* Sn substituting for Si at the NiSi(101)/Si(111) interface, 1.95×10¹⁴ per cm²: HSE06 (remark: an idealized interface; the same calculation in r2SCAN failed its lab check) energy on the substitutional site in the interior of Si relative to the main interface site 0.55 eV, energy for Si-site substitution in the third atomic layer of Si with respect to the main interfacial site 0.41 eV, relative energy when substituting for Si in the first NiSi atomic layer (main interface site = 0) 0.00 eV, site energy when replacing silicon in the interior of NiSi, with the main interface site taken as zero 0.95 eV
* Te_Ge or Te_Si substitutional defect at the PtSi(110)/Si0.5Ge0.5(111) interface, 1.25×10¹⁴ per cm²: HSE06 (remark: a nearly equal site gives another shift; a lone dopant may differ; an idealized interface; the same calculation in r2SCAN failed its lab check) site energy when replacing germanium in the interior of Si0.5Ge0.5, with the main interface site taken as zero 2.03 eV, energy difference (Si site in the 3rd atomic plane of Si0.5Ge0.5 minus main interface site) 0.74 eV, relative energy when substituting for Ge in the first Si0.5Ge0.5 atomic layer (main interface site = 0) 0.00 eV, site energy when replacing silicon in the second atomic layer of PtSi, with the main interface site taken as zero 0.07 eV, site energy when replacing silicon in the interior of PtSi, with the main interface site taken as zero 2.61 eV